Calculated properties

At the PET-OMat-S (machine-learned potential) level, the (010) surface of Pb3CdSeTe3 (Amm2) (17.6 Å film) shows a γ_surf of 0.3 J m-2. According to LAK, Ga₂NiHf₆ (P6̄2m) (remark: doubtful: it includes the strain energy of another functional's geometry) has a ΔEf of -0.4 eV atom⁻¹. According to PBEsol, CuYO₃(010) surface (Pbcm) (6.1 Å film) has an electron affinity χ of 5.0 eV. According to r²SCAN+rVV10, Pb_Ru⁰ in Ru₂PbO₆ (P3̄1m) (27-atom cell, from the pure elements) (remark: doubtful: the cells may be in different spin or electronic states, so their differences needn't come from the stated change) has an energy of formation of -0.3 eV. At the HISS level, In_Sb in Gd₄Sb₃ (I4̄3d) (1 in 12) shows a DOS within ~0.4 eV of EF of 0.305 states/eV per atom, a DOS spin polarization near EF of 88.59 %, a net μ_spin per cell of 122 μ_B and a highest spin magnetic moment among all atomic sites of 7.433 μ_B. According to LDA, Va_W⁰ (site 2 of 2) in PtIr₅W₂ (Amm2) (32-atom cell) has a DOS within ~0.4 eV of EF of 0.593 states/eV per atom. According to r²SCAN+rVV10+SOC, Ba2InGa7 (P-4m2) has a DOS within ~0.4 eV of EF of 0.262 states/eV per atom. At the HSE06 level, a neutral Mg vacancy in MgTiCu4 (F-43m) (24-atom cell, from the pure elements) (remark: doubtful: it includes the strain energy of another functional's geometry) shows an energy of formation of 1.9 eV. At the HSE06 level, a slab model of the (110) surface of GaCuIrV (about 10 Å thick, with Au for the outermost Cu) shows a theoretical band gap of 0.0 eV. According to r²SCAN+SOC, ordered LaGa₀.₈Al₀.₂(101) surface (P4/mmm) (3.6 Å film) (remark: doubtful: it includes the strain energy of another functional's geometry) has a γ_surf of 1.1 J m-2. According to PBEsol+SOC, the (110) surface of inverse Heusler Fe2CoSi (F-43m) (3.9 Å film) has a work function of 4.9 eV. At the HSE06 level, Zr_Y (next to 3 As and 3 Te) in Y₃AsTe₂ (P3̄m1) (1 in 12) (remark: doubtful: it includes the strain energy of another functional's geometry) shows a substitution energy E_sub of 1.6 eV. At the PBEsol level, MgGa2S2Te2 (P1) shows an average volume per atom of 27 Å^3/atom. According to PBEsol+DMFT, AgFeF4 (Cmcm) (remark: not the ground state) has a largest screened d-shell local moment in the paramagnetic phase of 4.824 μ_B and a largest instantaneous d-electron local moment of 4.840 μ_B. According to HSE06, Fe_Si in PtHfSi (Pnma) (1 in 8) (remark: doubtful: the moment doesn't fit the electron count, so bands are partly filled on this k-mesh) has a theoretical energy gap between occupied and unoccupied states of 0.000 eV, a net μ_spin per cell of 2.25 μ_B and a highest spin magnetic moment among all atomic sites of 2.969 μ_B. At the r2SCAN level, Pb_Ag (16-fold site) in Ag₆Au₇ (R3̄m) (1 in 24) shows a DOS within ~0.4 eV of EF of 0.260 states/eV per atom. At the PBEsol level, a neutral Ti vacancy (12-fold site) in HfTi3Cu2 (P4mm) (24-atom cell) shows a DOS within ~0.4 eV of EF of 0.896 states/eV per atom. According to HSE06, Bᵢ⁰ in Pb₂Ag₅O₆ (P3̄1m) (26-atom cell, from the pure elements) (remark: doubtful: it includes the strain energy of another functional's geometry) has an energy of formation of -3.8 eV. At the HSE06+BSE level, Cd₂MgSe₃(010) surface (Imm2) (6.4 Å film) shows a binding energy of the lowest zero-momentum exciton of 0.791 eV and an EX (lowest bright state) of 1.984 eV. At the LDA level, the (001) surface of HfCoSi (Pnma) (3.5 Å film) shows a work function of 3.9 eV. At the r2SCAN level, a (110) film of InMnI3 (about 8 Å thick (on the ordered crystal's own axes), with Br for the outermost I) shows an ionization energy of 6.0 eV. According to r²SCAN-L, a neutral Ni vacancy in Ru3CoNi2Al6 (I4/mmm) (24-atom cell, from the pure elements) (remark: doubtful: it includes the strain energy of another functional's geometry) has an energy of formation of 1.7 eV. According to PBEsol, ZrSrPI(112̄0) surface (R3m) (6.0 Å film) has a γ_surf of 0.7 J m-2. At the r2SCAN level, Sn₂Ni₂Sr₂N (C2/m) shows a shortest interatomic distance of 1.740 Å. According to PET-OMat-S (machine-learned potential), a neutral P vacancy (next to 1 Al and 3 Ga) in Ga2Al2NP3 (R3m) (32-atom cell, from the pure elements) has an energy of formation of 2.7 eV. At the r2SCAN level, CuNiRhTa(100) surface (I4̄m2) (5.7 Å film) shows a DOS within ~0.2 eV of EF of 0.921 states/eV per atom. At the WC level, Pb₂MgSe₃(101̄0) surface (P3̄m1) (7.2 Å film) (remark: doubtful: it includes the strain energy of another functional's geometry) shows a γ_surf of 0.6 J m-2. At the rev-vdW-DF2 level, Hf3SnS8 (P2/m) shows a theoretical band gap of 0.5 eV. According to optB88-vdW, the (100) surface of PtZn3 (Pmmn) (6.5 Å film) (remark: doubtful) has a work function of 4.6 eV. According to PBEsol+DMFT, Fe_Co in ZnCoIr (I4mm) (1 in 9) has a largest screened d-shell local moment in the paramagnetic phase of 1.628 μ_B and a largest instantaneous d-electron local moment of 2.235 μ_B. At the r2SCAN level, the (110) surface of Ca2Ru3O8 (C2/m) (14.9 Å film) shows a work function of 4.4 eV. According to PBEsol, the (10-11) surface of KBS2 (R-3c) (10.7 Å film) has an electron affinity χ of 2.8 eV.